Calculated properties

Within HSE06, Cs2MnGaH6 (space group P-3m1) is found to have a calculated band gap of 3.00 eV.
ZrTi2ZnC (space group P4/mmm) was studied in r²SCAN, where its calculated band gap equals 0.00 eV.
double perovskite LiLa$_{2}$OsO$_{6}$ was studied in HSE06, where its calculated band gap equals 2.40 eV.
Ba$_{2}$Ir$_{3}$AgSn$_{4}$ (space group P$\bar{4}$m2) was studied in r²SCAN, where its calculated band gap equals 0.00 eV.
FrNa$_{2}$NbO$_{4}$ (space group I$\bar{4}$2m) was studied in HSE06, where its calculated band gap equals 5.01 eV.
Within HSE06, Yb$_{3}$Cu$_{3}$(TeO$_{3}$)$_{4}$Cl$_{6}$ (space group P2/c) is found to have a calculated band gap of 1.85 eV.
Within HSE06, VO(SeO$_{3}$)·H$_{2}$O (space group P$\bar{1}$) is found to have a calculated band gap of 3.74 eV.
C$_{2}$H$_{5}$K$_{2}$NO$_{5}$S$_{2}$ (space group P2$_{1}$/c) was studied in HSE06, where its calculated band gap equals 5.59 eV.
Within GW (G₀W₀@r²SCAN), RbDyZnTe3 (space group Cmcm) (remark: 4f levels left out) is found to have a calculated band gap of 2.69 eV.
Rb$_{2}$AgNbO$_{4}$ (space group I$\bar{4}$) was studied in HSE06, where its calculated band gap equals 3.62 eV.
Within HSE06, Rb$_{2}$PtClF$_{3}$ (space group Amm2) is found to have a calculated band gap of 3.84 eV.
Within r²SCAN, CsInF$_{4}$ (space group Pbcm) is found to have a calculated band gap of 5.47 eV.